Calculated properties

formula & case & theory & remark & infrared intensity (per cell, field normal to the surface) [km/mol] \\
\hline
α-cristobalite SiO$_2$(101) surface with 4.9 single silanol groups per nm² & band of the O-H stretch of hydrogen-bonded OH bonded to Si (mixed with the O-H stretch of hydrogen-bonded OH bonded to Ge; the lower in wavenumber of 2 such; one mode per cell) at the reacting site before the step Ge-O-H* + Hf(NMe2)4 → Ge-O-Hf(NMe2)3* + HNMe2 (earlier: GeCl4 binds at O-H and loses Cl as HCl, then H2O replaces the grafted group's Cl with OH, releasing HCl (three times)), 1.6 nm² supercell & GGA-PBEsol & not checked against measurements & 150 \\